CdCoSe2 (cadmium cobalt selenide) (R3m) / PET-OMat-S (machine-learned potential) (remark: without LO-TO splitting) / highest-frequency Γ mode without LO–TO splitting 226 cm-1
CuAu-I AlGaAs2, under biaxial strain of +1% in the (001) plane / PBE (remark: without LO-TO splitting) / highest-frequency Γ mode without LO–TO splitting 352 cm-1
SiSSe (P3m1), same cell size and shape as GeSSe / PBE+D3(BJ) / calculated VBM–CBM gap 0.58 eV
Fe3AlC (iron aluminum carbide) (Pm-3m), same cell size and shape as Ti3AlC / PBE / D(E) averaged from about 0.2 eV below to about 0.2 eV above E_F 1.220 states/eV per atom / spin polarization near E_F -68.09 % / largest local magnetic moment (spin contribution) 2.374 μB / direction-averaged Drude plasma frequency 3.139 eV / bulk resistivity × MFP, directional mean 12.67 10⁻¹⁶ Ω m²